Simulation summary

When a surface Si atom (bonded to O and 2 C, and to O of the adsorbate; 1.7 Å below the adsorbate-free surface's top heavy atom) beside reacted acetylacetone (enol) (turned into C6H11O2 (with CH3 from the slab, on Si)) on amorphous SiO2 with 2.1 OSiMe3 and 2.1 OH per nm² (coverage 0.69 per nm²) is calculated with HSE06 ΔSCF on r2SCAN+rVV10 geometries (remark: its lab check passed, but had no case like this; one small patch, and a learned potential made the glass; the surface is metastable, as it has a lower form; other products may be lower), the core-level Si 2p3/2 binding energy (from the vacuum level of the adsorbate-free surface, calibrated to one measured line) is 106.26 eV and the core-level Si 2p3/2 binding-energy shift (relative to the substrate's own line) is -2.16 eV.
When a surface Si atom (bonded to 3 Co and 2 Si, and to Cl and Nb of the adsorbate; level with the adsorbate-free surface's top heavy atom; one of 2 alike) beside reacted NbCl5 (split into Cl3Nb (on Co and Si) and 2 × Cl (on Si)) on bare CoSi2(111), ending in a Si-Co-Si trilayer (coverage 0.91 per nm²) is calculated with PBEsol ΔSCF on r2SCAN+rVV10 geometries (remark: its lab check passed, but had no case like this; other products may be lower), the core-level Si 2p3/2 binding energy (from the Fermi level, calibrated to one measured line) is 99.76 eV and the core-level Si 2p3/2 binding-energy shift (relative to the substrate's own line) is 0.18 eV.
We ran RPBE ΔSCF on r2SCAN+rVV10 geometries on a Si atom (in C2H6Si; bonded to 2 C, and to 3 Rh of the surface) of the adsorbed product of the step SiMe3* → SiMe2* + Me* (earlier: SiMe3(NMe2) dissociates at its bond to NMe2) on bare Rh(111) (coverage 1.01 per nm²) (remark: its lab check passed, but had no case like this; the product may have lower forms) and found that its core-level Si 2p3/2 binding energy (from the Fermi level, calibrated to one measured line) is 99.17 eV.
When a Si atom (bonded to 2 F, and to 2 Si of the surface) of intact adsorbed SiF2 on TiSi2(001) (Strukturbericht C54, clean surface) (adsorbate coverage of 0.64 per nm²) is calculated with PBEsol ΔSCF on r2SCAN+rVV10 geometries (remark: its lab check passed, but had no case like this; the thin slab distorts; the surface is metastable, as it has a lower form; a bond of the surface opens), the core-level Si 2p3/2 binding energy (from the Fermi level, calibrated to one measured line) is 100.76 eV and the core-level Si 2p3/2 binding-energy shift (relative to the substrate's own line) is 1.61 eV.
We ran PBEsol ΔSCF on r2SCAN+rVV10 geometries on a surface Si atom (bonded to F, and to 2 F and N of the adsorbate; 0.4 Å below the adsorbate-free surface's top heavy atom) beside reacted NF3 (split into N (on Si) and 3 × F (on Si)) on Si(100)-(2×1), with one F on each dimer atom (coverage 0.85 per nm²) (remark: other products may be lower) and found that its core-level Si 2p3/2 binding energy (from the vacuum level of the adsorbate-free surface, calibrated to one measured line) is 109.42 eV and its core-level Si 2p3/2 binding-energy shift (relative to the substrate's own line) is 3.78 eV.
When a Si atom (bonded to N and 3 C; one of 2 alike) of intact adsorbed SiMe3(NHSiMe3) on bare Ge(100), with buckled dimers (p(2×2)) (coverage 0.78 per nm²) is calculated with HSE06 ΔSCF on r2SCAN+rVV10 geometries (remark: its lab check passed, but had no case like this), the core-level Si 2p3/2 binding energy (from the vacuum level of the adsorbate-free surface, calibrated to one measured line) is 106.11 eV.
When a Si atom (in H2ISi; bonded to 2 H and I, and to O of the surface) of reacted SiH2I2 (split into H2ISi (on O and Ti) and I (on Ti)) on bare anatase TiO2(101) (coverage 0.86 per nm²) is calculated with r2SCAN ΔSCF on r2SCAN+rVV10 geometries (remark: its lab check passed, but had no case like this; other products may be lower), the core-level Si 2p3/2 binding energy (from the vacuum level of the adsorbate-free surface, calibrated to one measured line) is 107.04 eV.
We ran r2SCAN ΔSCF on r2SCAN+rVV10 geometries on a Si atom (in C3H9Si; bonded to 3 C, and to O of the surface) of the adsorbed product of the step SiMe3(NMe2) → SiMe3* + NMe2* on O(2×1)/W(110) with threefold-hollow adsorption at θ_O = 0.5 (adsorbate coverage of 0.88 per nm²) (remark: its lab check passed, but had no case like this; the product may have lower forms) and found that its core-level Si 2p3/2 binding energy (from the Fermi level, calibrated to one measured line) is 101.18 eV.
We ran PBEsol ΔSCF on r2SCAN+rVV10 geometries on a surface Si atom (bonded to 3 N, and to N of the adsorbate; 0.4 Å below the adsorbate-free surface's top heavy atom) beside intact adsorbed N2 on β-Si3N4 (0001) surface without adsorbates (adsorbate coverage of 0.67 per nm²) (remark: its lab check passed, but had no case like this; the surface is metastable, as it has a lower form) and found that its core-level Si 2p3/2 binding energy (from the vacuum level of the adsorbate-free surface, calibrated to one measured line) is 107.42 eV and its core-level Si 2p3/2 binding-energy shift (relative to the substrate's own line) is 0.69 eV.
We ran PBEsol ΔSCF on r2SCAN+rVV10 geometries on a surface Si atom (bonded to 3 C, and to Cl of the adsorbate; 0.1 Å below the adsorbate-free surface's top heavy atom) beside intact adsorbed SiMe3Cl on clean 4H-SiC (11-20) (adsorbate coverage of 0.93 per nm²) (remark: its lab check passed, but had no case like this; at best metastable, as a reacted form is lower) and found that its core-level Si 2p3/2 binding energy (from the vacuum level of the adsorbate-free surface, calibrated to one measured line) is 105.86 eV and its core-level Si 2p3/2 binding-energy shift (relative to the substrate's own line) is 0.30 eV.
When a Si atom (in C4H12NSi; bonded to N and 2 C, and to 2 Ta of the surface) of reacted SiMe3(NMe2) (split into C4H12NSi (on Ta), CH2 (on Ta) and H (on Ta)) on bare θ-TaN(0001), ending in Ta (adsorbate coverage of 1.12 per nm²) is calculated with r2SCAN ΔSCF on r2SCAN+rVV10 geometries (remark: its lab check passed, but had no case like this; the surface is metastable, as it has a lower form; other products may be lower), the core-level Si 2p3/2 binding energy (from the Fermi level, calibrated to one measured line) is 100.12 eV.
We ran HSE06 ΔSCF on r2SCAN+rVV10 geometries on a Si atom (in C2H6ClSi; bonded to 2 C and Cl, and to O of the surface) of reacted SiMe2Cl2 (split into C2H6ClSi (on Hf and O) and Cl (on Hf)) on bare m-HfO2(-111) surface (adsorbate coverage of 0.76 per nm²) (remark: its lab check passed, but had no case like this; other products may be lower) and found that its core-level Si 2p3/2 binding energy (from the vacuum level of the adsorbate-free surface, calibrated to one measured line) is 107.29 eV.
When a Si atom (in C4H12NSi; bonded to N and 2 C, and to O of the surface) of reacted SiMe3(NMe2) (split into C4H12NSi (on Al and O) and CH3 (on Al)) on clean a-Al2O3 slab (adsorbate coverage of 0.90 per nm²) is calculated with PBEsol ΔSCF on r2SCAN+rVV10 geometries (remark: its lab check passed, but had no case like this; one small patch, and a learned potential made the glass; other products may be lower), the core-level Si 2p3/2 binding energy (from the vacuum level of the adsorbate-free surface, calibrated to one measured line) is 107.28 eV.
We ran PBEsol ΔSCF on r2SCAN+rVV10 geometries on a Si atom (in C3H9Si; bonded to 3 C, and to 3 Ta of the surface) of the adsorbed product of the step SiHMe3 → SiMe3* + H* on adsorbate-free Ta (110) facet (adsorbate coverage of 0.81 per nm²) (remark: its lab check passed, but had no case like this; the product may have lower forms) and found that its core-level Si 2p3/2 binding energy (from the Fermi level, calibrated to one measured line) is 99.88 eV.
When a Si atom (bonded to C and 3 Cl) of intact adsorbed SiMeCl3 on O-covered Ir(111) (0.25 ML, fcc sites, 2×2) (adsorbate coverage of 0.98 per nm²) is calculated with r2SCAN ΔSCF on r2SCAN+rVV10 geometries (remark: its lab check passed, but had no case like this; at best metastable, as a reacted form is lower), the core-level Si 2p3/2 binding energy (from the Fermi level, calibrated to one measured line) is 102.53 eV.
When a Si atom (in F3Si; bonded to 3 F, and to O of the surface) of reacted SiF4 (split into F3Si (on Ga and O) and F (on Ga)) on bare β-Ga2O3(010) (coverage 0.73 per nm²) is calculated with HSE06 ΔSCF on r2SCAN+rVV10 geometries (remark: its lab check passed, but had no case like this; the surface is metastable, as it has a lower form; other products may be lower), the core-level Si 2p3/2 binding energy (from the vacuum level of the adsorbate-free surface, calibrated to one measured line) is 110.39 eV.